[RPBE//rev-vdW-DF2] conversion of surface-bound cyclo[C(CHCH3)CHCH(O)CHCHCH] to cyclo[C(CHCH2)CHCH(O)CHCHCH] by O adatoms, with OH* as co-product, on Mo(111) (remark: not checked against measurements): reaction energy at infinite separation of the adsorbed species = 0.17 eV